When a surface Al atom (bonded to 3 O, and to N of the adsorbate; 0.5 Å above the adsorbate-free surface's top heavy atom) beside the adsorbed product of the step SiMe3(NMe2) → SiMe3* + NMe2* on clean α-Al<sub>2</sub>O<sub>3</sub>(0001) slab (adsorbed at an areal density of 0.73/nm²) is calculated with r2SCAN on r2SCAN+rVV10 geometries (remark: the product may have lower forms), the Al Bader charge (ground state) is 2.47 e and the q<sub>Bader</sub>(Al) with the core hole (hole charge included) is 2.93 e.